First-principles data

PET-MAD-S 1.6 (machine-learned potential) run on Ba2ZrTiO6 (space group Fm-3m) (remark: doubtful: the cell and its end members may not have kept one structure) finished: excess enthalpy over a mechanical mixture of Pm-3m BaZrO3 and Pm-3m BaTiO3 = -2.749 meV atom⁻¹